Simulation summary

We ran HSE on a cobalt-on-iridium substitution (CoIr) in Ti$_{2}$IrSi$_{2}$ (P4/mbm) (substituted fraction x = 1/8) and found that its N(E) within ~0.4 eV of E$_{F}$ is 0.288 states/eV per atom.
We ran r2SCAN+rVV10+SOC on a (11$\bar{2}$0) slab of NiTe (nickel monotelluride) (R3m) (15.5 Å thick layer) and found that its work function φ is 4.74 eV.
When Nb substituting for In in chalcopyrite CuInS2 (I-42d) (1 in 8) is calculated with r2SCAN+D3(BJ)-ATM, the total spin magnetic moment of the cell is 2 μ_B and the largest local spin magnetic moment μ$_{spin}$ is 1.213 μ_B.
We ran r2SCAN+D3(BJ)-ATM on InAl$_{3}$As$_{2}$Sb$_{2}$ (R3m) and found that its volume is 27.2 A^3/atom.
When a hafnium-on-yttrium substitution (HfY) in Mg$_{4}$LaY (F$\bar{4}$3m) (substituted fraction x = 1/8) is calculated with optB88-vdW (remark: doubtful: it includes the strain energy of another functional's geometry), the substitution energy E$_{sub}$ is 1.43 eV.
When a neutral tellurium vacancy (VTe) (site 2 of 2) in W$_{2}$S$_{3}$Te (P3m1) (36-site supercell) is calculated with r2SCAN+D3(BJ), the average outward relaxation of the first-neighbor shell around the defect is -0.093 Å and the largest host-atom relaxation distance is 0.108 Å.
We ran HSE on PdNiSn$_{4}$(010) surface (P2$_{1}$/c) (3.5 Å thick layer) and found that its calculated bandgap is 0.00 eV.
We ran HSE on a gold-on-palladium substitution (AuPd) in MnFe$_{3}$PdNi (Pm) (substituted fraction x = 1/6) and found that its N(E) within ~0.4 eV of E$_{F}$ is 0.326 states/eV per atom and its spin polarization near the Fermi level is -28.64 %.